Calculated properties

Task: estimate the r2SCAN result for an O atom (bonded to 2 In and 2 Zn; 2.10 Å from the defect) at interstitial H (charge +1; as a hydroxyl; nearest metals Zn at 2.2 Å, Zn at 2.3 Å, In at 2.7 Å, In at 2.8 Å and Zn at 2.9 Å) in amorphous In-Zn oxide (In:Zn = 1:3) (remark: not checked against measurements; a learned potential made the glass; without the cell's charged background, about 0.2 eV higher per unit of positive charge; with the core hole its sign may differ).
Answer: initial-state O 1s core-level binding energy shift relative to the O average in the defect-free film -0.17 eV and initial-state chemical shift of the O 1s XPS binding energy from the same atom's defect-free value 0.17 eV